Computed values

InAl3P4 [P-43m], interstitial Ar, an ordered alloy, with the pure elements as reservoirs by r2SCAN with HSE06 band edges (remark: a lower state may be missing; not checked against measurements) => formation energy with Fermi level in mid gap 5.12 eV, most stable charge with Fermi level in mid gap 0.00 e
rhombohedral Bi2Te3, N_i center, using elemental reference phases for the atomic chemical potentials by rev-vdW-DF2 with HSE06 band edges (remark: a lower state may be missing; not checked against measurements) => formation energy with Fermi level in mid gap 2.46 eV, most stable charge with Fermi level in mid gap -1 e
Mg3CdTe4 [P-43m], Sb on Mg's site, an ordered alloy, in the growth that favours it most, with chemical potentials relative to the elements of 0 eV for Sb and -1.83 eV for Mg by r2SCAN+rVV10 with HSE06 band edges (remark: not checked against measurements) => formation energy with Fermi level in mid gap 1.34 eV
ZrSiO4 [No. 141], Pt_i center, using elemental reference phases for the atomic chemical potentials by HSE (remark: a lower state may be missing; a hybrid suits this metal reservoir poorly; not checked against measurements) => formation energy with Fermi level in mid gap 6.15 eV, most stable charge with Fermi level in mid gap 0.00 e, formation energy with Fermi level at valence band top (charge +4) -2.88 eV, formation energy with Fermi level at valence band top (charge +3) -1.44 eV, formation energy with Fermi level at valence band top (charge +2) 0.12 eV, formation energy with Fermi level at valence band top (charge +1) 3.13 eV
MgZnSe2 [P-4m2], Bi on Se's site, an ordered alloy, with the pure elements as reservoirs by HSE (remark: not checked against measurements) => formation energy with Fermi level in mid gap 3.68 eV, most stable charge with Fermi level in mid gap 0.00 e, formation energy with Fermi level at valence band top (charge +3) 1.74 eV, formation energy with Fermi level at valence band top (charge +1) 2.60 eV, formation energy with Fermi level at valence band top (charge 0) 3.68 eV, formation energy with Fermi level at valence band top (charge -1) 5.46 eV